Calculations on a Sb atom occupying a Ni lattice site in cubic NiAl2O4 (Fd-3m) (1 out of 4) with RPBE (remark: doubtful: it includes the strain energy of another functional's geometry) yield a substitution energy of 1.61 eV. Calculations on Hg substituting for In (site 4 of 4) in In4GaAs5 (Cm) (1 in 12) with DFT (LDA) (remark: doubtful: it includes the strain energy of another functional's geometry) yield a substitution energy of 1.02 eV. Calculations on an As atom occupying a Si lattice site (next to 6 Ni and 3 Pt) in trigonal NiPtSi (P31m) (1 out of 9) with PET-OMat-S (machine-learned potential) yield a substitution energy of 1.22 eV. Calculations on Zn substituting for Ga (site 1 of 2) in InGaAs2 (Amm2) (1 in 8) with SevenNet-0+D3(BJ) (machine-learned potential) yield a substitution energy of 0.23 eV. Calculations on Bi substituting for Sn (site 2 of 2) in Sn2Si3Ge5 (Cm) (1 in 6) with DFT-PBE (remark: doubtful) yield a substitution energy of 0.83 eV. Calculations on a S atom occupying a Se lattice site (site 2 of 3) in monoclinic BiSb3Se3Te3 (Cm) (1 out of 9) with PET-OMat-S+D3(BJ) (machine-learned potential) yield a substitution energy of -0.03 eV. With MACE-MPA-0 (machine-learned potential), we obtain for a P atom occupying a Se lattice site (site 5 of 7) in trigonal Nb2Mo2SSe7 (P3m1) (1 out of 21) (remark: doubtful: it includes the strain energy of another functional's geometry) a substitution energy of 1.31 eV. With MACE-MPA-0 (machine-learned potential), we obtain for a Ga atom occupying a Zn lattice site (next to 1 Se and 3 Te) in trigonal CdZnSeTe (P3m1) (1 out of 8) a substitution energy of 0.49 eV. Calculations on Sb substituting for As (site 1 of 5) in Ga2Al4PAs5 (Cm) (1 in 15) with DFT (LDA) (remark: doubtful: it includes the strain energy of another functional's geometry) yield a substitution energy of 0.86 eV. Calculations on a Bi atom occupying a Se lattice site in trigonal SnWS3Se (P3m1) (-1% biaxial strain in the (0001) plane, 1/4 doping) with DFT-PBEsol (remark: doubtful: it includes the strain energy of another functional's geometry) yield a substitution energy of 2.09 eV. Calculations on a Ti atom occupying a Zr lattice site in rock-salt ZrN (1 out of 16) with PET-OMat-S (machine-learned potential) yield a substitution energy of 0.44 eV. Calculations on a Zn atom occupying an Al lattice site in beta-AlNi (1 out of 16) with DFT-r2SCAN yield a substitution energy of 0.89 eV. Calculations on a Sb atom occupying a W lattice site in trigonal TaWSSe3 (P3m1) (1 out of 4) with DFT-r2SCAN (remark: doubtful: it includes the strain energy of another functional's geometry) yield a substitution energy of 3.81 eV. With DFT-PBE, we obtain for a Ge atom occupying a P lattice site in a sheet of MnPTe3 (1 out of 6) a substitution energy of -0.61 eV. With DFT (LDA), we obtain for a Te atom occupying an I lattice site in orthorhombic KI (Immm) (-2.25% biaxial strain in the (110) plane, 1/16 doping) (remark: doubtful: it includes the strain energy of another functional's geometry) a substitution energy of 3.16 eV. With DFT (LDA), we obtain for a Mg atom occupying an Ag lattice site in monoclinic AgAl6 (C2/m) (1 out of 4) (remark: doubtful: it includes the strain energy of another functional's geometry) a substitution energy of 0.02 eV.